First-principles data

Task: estimate the r2SCAN result for Pt3NiFe2 (space group Cmmm) (remark: metallic, and in good metals electrons carry most of the heat).
Answer: κ_e at 300 K (Wiedemann–Franz, PBEsol) 150 W m⁻¹ K⁻¹, bulk-to-shear modulus ratio 2.61, longitudinal sound velocity v_L 4.69 km s⁻¹, transverse speed of sound 2.36 km s⁻¹, average acoustic velocity 2.65 km s⁻¹, Θ_D 330 K and minimum lattice thermal conductivity 0.92 W m⁻¹ K⁻¹

Q: What does HSE06 give for LiCaCoF6 (space group C2/c)?
A: The largest magnitude of the magnetisation integrated over one Co-centred atomic sphere is 3.22 μB and the largest magnitude of the magnetisation integrated over one F-centred atomic sphere is 0.11 μB.

Task: estimate the r2SCAN result for MoTa3Zr2 (space group R-3m).
Answer: reflectivity at 450 nm 61 %, reflectivity at 550 nm 60 %, reflectivity at 633 nm 58 % and reflectivity at 650 nm 58 %

Task: estimate the r2SCAN result for Ni2CuAl2 (space group C2/c).
Answer: electric field gradient V_zz at Ni -4.30 ×10²¹ V/m², EFG asymmetry parameter η at the Ni site 0.56, magnitude of the Ni quadrupole coupling constant 16.9 MHz, highest zero-field quadrupole resonance frequency of the Ni nuclei 8.86 MHz, electric field gradient V_zz at Cu 3.91 ×10²¹ V/m² and EFG asymmetry parameter η at the Cu site 0.05

Task: estimate the r²SCAN+rVV10 result for CeNa2KCl8 (space group P2/m).
Answer: ΔE_hull 80 meV/atom, E_coh per atom 3.51 eV per atom and mass density 2.47 g/cm^3

Q: What does r2SCAN give for SnTiCs2O4 (space group Pmmn)?
A: The average Bader volume per Cs atom is 34.0 Å^3, the average Bader volume per Ti atom is 8.4 Å^3, the average Bader volume per Sn atom is 24.7 Å^3 and the average Bader volume per O atom is 17.5 Å^3.

Q: What does r2SCAN give for Au3Tm (space group Pmmn)?
A: The ⟨q_Bader⟩(Tm) is 1.80 e and the ⟨q_Bader⟩(Au) is -0.60 e.

Q: What does r2SCAN give for BeYb2Si3 (space group Fmmm)?
A: The volume-normalized absorption cross section of a small nanosphere in water (400–700 nm) is 15 μm²/μm³ and the volume-normalized absorption cross section of a small nanosphere in water (700–1350 nm) is 8.4 μm²/μm³.

Task: estimate the r2SCAN result for Ba2MgRh4Sb3 (space group P-4m2).
Answer: maximum ρλ over the transport axes 28.4 ×10⁻¹⁶ Ω m² and degree of spin polarization of the current 12 %

Task: estimate the r²SCAN+rVV10 shifted to the HSE06 gap result for C15H12CdN4O4 (space group P-1).
Answer: long-wavelength refractive index 1.76, electronic dielectric constant 3.10, refractive index n (λ = 589 nm) 1.80, long-wavelength birefringence 0.156, birefringence (λ = 589 nm) 0.175 and V_d 26

Q: What does r2SCAN give for InSn4Bi (space group C2/m)?
A: The per-atom electron population of the occupied Sn(5p) states is 2.3, the occupied Sn 5p band center relative to the Fermi level is -3.10 eV, the per-atom electron population of the occupied Bi(6s) states is 1.9, the occupied Bi 6s band center relative to the Fermi level is -10.79 eV, the per-atom electron population of the occupied Bi(6p) states is 3.0 and the occupied Bi 6p band center relative to the Fermi level is -2.70 eV.

Q: What does r²SCAN+U give for Ca2MnO4 (space group I4/mmm)?
A: The K_0 is 159 GPa.